First-principles data

compound	space group	experimental value	method	net magnetization [μB/atom]
Ba11Sb3Te5F21	P3m1	-	HSE06+D3	0.00
KLu₂Te₆	#99	-	r2SCAN+rVV10	0.00
PbHgSe₂	#156	-	optB86b-vdW	0.00
AgSCN	#160	-	DFT (r2SCAN)	0.00
alpha-MnAs	P63/mmc	saturation moment per atom = 1.7 μB (NiAs type, 0 K)	DFT (r2SCAN)	1.83
NbS₂Cl₂	#2	-	r2SCAN+D4	0.00
Pb3SnSiS7	P63	-	r2SCAN+rVV10	0.00
ScSiS	#129	-	DFT-PBEsol	0.00